First-principles data

Crystal	System	Functional	Net spin on the atom (in its Voronoi cell) [electrons]
c-Si	Cr_i-C_Si complex, charge 0, spin 2, about Cs symmetry, nucleus: Cr with 1 C at 2.08 Å and 8 Si at 2.39 to 2.95 Å, part of the defect and with the most spin	DD-PBE0 on HSE06 geometries	3.406
4H-SiC	C_i-C_i complex, 4H polytype, charge +1, spin 1/2, about Cs symmetry, nucleus: C with 1 C at 1.43 Å and 3 Si at 1.83 to 1.86 Å, 2.38 Å from the atom with the most spin	r²SCAN on HSE06 geometries	0.082